[r2SCAN+rVV10] Pm-3m PaIr3(100) on Pm-3m BaZrO3(100): shortest film–substrate distance = 2.13 Å, interfacial dipole energy = 1.73 eV
[r2SCAN+rVV10 with HSE06 band edges] SrCN₂(01-12) [R-3m]/GaAs(110) [F-43m] stack: VBM of the film relative to the substrate = -2.67 eV, CBM of the film relative to the substrate = 0.431 eV
[r2SCAN+rVV10] film of V(110) on Ta₂O₅(111) (remark: this method failed a lab check: a work of adhesion's change between two substrates): work of separation = 2.80 J/m², W_adh (upper limit 2 × metal surface energy) = 2.80 J/m², wetting angle θ = 92.4 degrees
[r2SCAN+rVV10 with HSE06 band edges] C2/c SrAl4O7(110) on C2/c CaAl4O7(110), fit 2: VBM of the film relative to the substrate = 0.151 eV, CBM of the film relative to the substrate = -0.137 eV